First-principles data

Task: estimate the r2SCAN meta-GGA result for trigonal Ag4PbSI4 [P3m1].
Answer: mean atomic volume 34 Å³ per atom